Computed values

K2CdBr3Cl [Cm] / PBEsol / electron band mass 0.34 m0